DFT results

formula  space group  case  functional  remark  result
tetragonal WV$_2$  I4$_1$/amd, tetragonal  -  HSE06  -  DOS within ~0.4 eV of E$_F$ 0.406 states/eV per atom
orthorhombic Zr$_2$FeRh  Cmmm, orthorhombic  -  OFR2  -  DOS within ~0.4 eV of E$_F$ 0.683 states/eV per atom; spin polarisation of the electronic states near the Fermi level 26.67 %; largest local spin magnetic moment μ$_{spin}$ 1.356 Bohr magnetons
monoclinic La$_3$As$_2$  C2/m, monoclinic  -  HSE06  -  DOS within ~0.4 eV of E$_F$ 0.543 states/eV per atom
orthorhombic HfZrTi$_2$Ta$_4$Ge$_4$  Amm2, orthorhombic  pressure: 8 GPa  r²SCAN+SOC  -  DOS within ~0.4 eV of E$_F$ 0.496 states/eV per atom
Ti4Ta4SiGe3  Amm2  -1.2% biaxial strain in the (100) plane  HSE03  -  DOS within ~0.4 eV of E$_F$ 0.464 states/eV per atom; strain-induced change in total energy 6.127 meV per atom; mean in-plane stress (negative in compression) -5.034 GPa
monoclinic ZrSnTi$_2$Te$_8$  C2/m, monoclinic  -  r²SCAN+D3(BJ)-ATM+SOC  -  DOS within ~0.4 eV of E$_F$ 0.413 states/eV per atom
In4TeN3  Pm-3m  -  HSE06  -  DOS within ~0.4 eV of E$_F$ 0.113 states/eV per atom
TaNb2Au6Pb3  Cmmm  -  SOGGA  -  DOS within ~0.4 eV of E$_F$ 0.573 states/eV per atom
monoclinic HfNb$_2$C$_2$  C2/m, monoclinic  -  LDA  -  DOS within ~0.4 eV of E$_F$ 0.337 states/eV per atom
triclinic VNi$_5$  P$\bar{1}$, triclinic  -  HSE06  -  DOS within ~0.4 eV of E$_F$ 0.604 states/eV per atom
NbPt2  Immm  -  optB88-vdW  -  DOS within ~0.4 eV of E$_F$ 0.570 states/eV per atom
hexagonal WHfMo2S8  #187  -  LDA  -  DOS within ~0.4 eV of E$_F$ 0.118 states/eV per atom
AuAg2In  F222  -  PBEsol  -  DOS within ~0.4 eV of E$_F$ 0.293 states/eV per atom
tetragonal WSiO$_4$  I4$_1$md, tetragonal  in the unit cell of RuWO$_4$  PBEsol  -  DOS within ~0.4 eV of E$_F$ 0.588 states/eV per atom
Lu6TaO12  R-3  -  PBEsol  doubtful: the average over energy may be far from the value at the Fermi level itself, and can even change the other way  DOS within ~0.4 eV of E$_F$ 0.493 states/eV per atom
hexagonal MoSi$_2$C$_3$  P6$_3$mc, hexagonal  -  optB88-vdW  -  DOS within ~0.4 eV of E$_F$ 0.326 states/eV per atom